- rhombohedral CaIrGaAl (R3m, rhombohedral): r²SCAN ρ(300 K) 19 μΩ cm
- tetragonal HfTaNbC3 (I4mm, tetragonal): r²SCAN ρ(300 K) 27 μΩ cm
- tetragonal Rh2NiZn4 (I4/mmm, tetragonal): PBEsol ρ(300 K) 6 μΩ cm
- trigonal VMo3Ga2C2 (P3m1, trigonal): PBEsol ρ(300 K) 31 μΩ cm
- tetragonal CaCu2AlS4 (I-42m, tetragonal): PBEsol (remark: doubtful) ρ(300 K) 142 μΩ cm
- orthorhombic HfPtZn (Cmcm, orthorhombic): PBEsol ρ(300 K) 33 μΩ cm
- orthorhombic YScPdPt (Amm2, orthorhombic): PBEsol ρ(300 K) 21 μΩ cm
- orthorhombic MoGeSi (Imm2, orthorhombic), at the lattice parameters of TiGeSi: PBEsol ρ(300 K) 62 μΩ cm
- ZnAg (P-3m1): r²SCAN ρ(300 K) 6 μΩ cm; vs observed: ZnAg (phase not stated): resistivity = 6.2 μΩ cm (298 K)
- hexagonal Nb4TaC2N3 (P-6m2, hexagonal): PBEsol ρ(300 K) 28 μΩ cm
- tetragonal Ca2YCu3 (P4/mmm, tetragonal): r²SCAN (remark: doubtful) ρ(300 K) 20 μΩ cm
- orthorhombic TiW2C2 (Immm, orthorhombic), at the lattice parameters of TiV2C2: PBEsol ρ(300 K) 28 μΩ cm
- tetragonal BaZnAl3 (I-4m2, tetragonal): r²SCAN ρ(300 K) 24 μΩ cm
- orthorhombic Ni5AuSn2 (Amm2, orthorhombic): PBEsol ρ(300 K) 12 μΩ cm
- tetragonal CaRuNiSi2 (I-4m2, tetragonal), at the lattice parameters of CaRuPtSi2: r²SCAN ρ(300 K) 17 μΩ cm
- cubic HfAgCuIn (F-43m, cubic): r²SCAN (remark: doubtful: two programs disagree under PBEsol) ρ(300 K) 16 μΩ cm
- hexagonal Ti2MoC2Si (P63mc, hexagonal): PBEsol ρ(300 K) 28 μΩ cm
- orthorhombic Ti3VCN (Imm2, orthorhombic): PBEsol ρ(300 K) 49 μΩ cm
- hexagonal Ba2Au2SnAs (P-6m2, hexagonal): r²SCAN ρ(300 K) 111 μΩ cm
- rhombohedral ordered W1.5Mo1.5Al (R32, rhombohedral): r²SCAN ρ(300 K) 26 μΩ cm
- tetragonal Y2Ta2GeSi (P4mm, tetragonal): PBEsol ρ(300 K) 66 μΩ cm
- RuPt (Pmmn): PBEsol ρ(300 K) 10 μΩ cm
- orthorhombic Y2Cu2Zn (Immm, orthorhombic): r²SCAN ρ(300 K) 49 μΩ cm
- tetragonal Ti2RhAl8 (P4/mmm, tetragonal): PBEsol ρ(300 K) 21 μΩ cm
- cubic TiNbVW (F-43m, cubic): PBEsol ρ(300 K) 25 μΩ cm
- orthorhombic Mo4Ir3Pt (Cmm2, orthorhombic): PBEsol ρ(300 K) 11 μΩ cm
- Hf2V3NbN6 (P-6m2), on the lattice of Hf2Ta3NbN6: r²SCAN ρ(300 K) 81 μΩ cm
- tetragonal TiAl2Si (I4/mmm, tetragonal): PBEsol ρ(300 K) 30 μΩ cm
- orthorhombic HfPd (Cmcm, orthorhombic): PBEsol ρ(300 K) 48 μΩ cm
- tetragonal TiRuRh2 (P4/mmm, tetragonal): r²SCAN ρ(300 K) 18 μΩ cm
- cubic HfIn6 (Fm-3m, cubic): PBEsol ρ(300 K) 27 μΩ cm
- hexagonal YScAl6 (P-6m2, hexagonal): r²SCAN ρ(300 K) 17 μΩ cm